DFT (r2SCAN) predicts that an In atom (bonded to 5 O at 2.07 to 2.36 Å) in low-density amorphous InGaZnO4 (5.24 g/cm³) (quenched structure 5, no defects) (remark: such values missed their lab check, which had only other elements; a learned potential made the glass) has a ¹¹⁵In nuclear quadrupole coupling constant (C_Q) of -155 MHz and an asymmetry η_Q of the quadrupole coupling tensor of 0.31.